- CaBi2S4 [Cmcm]: PBEsol cell volume per atom 25 Å3/atom
- trigonal Mo$_2$TiSe$_6$ [P3m1]: r²SCAN+D3(BJ) (remark: without LO-TO splitting) top zone-centre optical mode 348 cm-1